Computed values

a-InGaZnO₄ cooled at a rate of 3 × 10¹² K/s, O atom (bonded to 1 In, 2 Ga and 1 Zn; 2.78 Å from the defect) at an O vacancy holding one H (charge -1; as H on metal; the missing O was bonded to 2 Ga and 1 Zn; nearest metals Ga at 1.6 Å, Zn at 1.7 Å, Ga at 2.1 Å, Ga at 3.1 Å and Zn at 3.5 Å) by HSE06 on r²SCAN geometries (remark: such values missed their lab check; a learned potential made the glass; it may ionize in a larger cell; metals trap two of the electrons, and in HSE06 such forms are almost never as stable as charge +1) -> ¹⁷O quadrupolar coupling constant C_Q 2.80 MHz